Simulation summary

With DFT (r2SCAN), we obtain for Cs2Se3V (Cmcm) a K_0 of 23 GPa.
Calculations on tristrontium tungstate (R-3c) with DFT (r2SCAN) yield a K_0 of 96 GPa.
Calculations on Co2Be9B (R3m) with DFT (r2SCAN) yield a mean atomic volume of 7.6 Å³ per atom.
With DFT (r2SCAN), we obtain for CuKO (Cmcm) a ρ of 3.09 g/cm^3, an E_hull (compound itself excluded from the hull) of 19 meV/atom and a cohesion energy of 3.60 eV atom⁻¹. As measured, CuKO (KAgO type, I-4m2) has a density of 3.27 g/cm³ (directly measured density).
With DFT (r2SCAN), we obtain for Al6Ba7O18Sr2 (Pnnm) a mean atomic volume of 16.6 Å³ per atom.
Calculations on Al2MgP4Si (I-4) with r²SCAN+rVV10 yield a mean atomic volume of 20.6 Å³ per atom.
Calculations on AgCaO2 (Cmce) with hybrid DFT (HSE06) yield a calculated band gap E_g of 0.50 eV.
With an independent-particle absorption spectrum (r²SCAN, shifted to HSE06's gap), we obtain for B2KLi11O16P6 (Imm2) a calculated absorption onset offset E_onset − E_g of 0.18 eV, a birefringence value (Δn) at λ = 589 nm of 0.388 and an optical constant n at 589 nm of 1.82.
Calculations on Y3Se4 (C2/m) with r²SCAN+rVV10 yield a net spin moment of 0.00 μB/atom.
Calculations on BiO6Sb3 (P2_13) with hybrid DFT (HSE06) yield a calculated smallest direct band-gap energy E_g,dir of 4.19 eV, a calculated band gap with SOC of 3.93 eV, a ρ of 5.03 g/cm^3 and an E_hull (compound itself excluded from the hull) of 115 meV/atom.
With DFT (r2SCAN), we obtain for a (310) slab of Pu2C3-type yttrium sesquicarbide a specific surface energy of 1.21 J/m^2.
Calculations on C2NiSc (P4/nmm) with DFT (r2SCAN) yield a K_0 of 197 GPa.
Calculations on NbNi2Zn (P6_3/mmc) with r²SCAN, with independent particles yield a k (film, λ = 365 nm) of 3.41 and a real part of the film's complex refractive index at 365 nm of 2.69.
With r²SCAN+rVV10, we obtain for Cl3CsSb (Pm-3m) an E_form of -1.37 eV atom⁻¹.
Calculations on N2O9Si6 (R-3c) (element: N) with BSE on r²SCAN yield a BSE core-exciton binding energy of the first N K-edge peak of -0.6 eV and a nitrogen K-edge XANES linear dichroic signal of 1.62 Mb.
With DFT (r2SCAN), we obtain for AlZn3 (Pm-3m) a mean atomic volume of 14.8 Å³ per atom.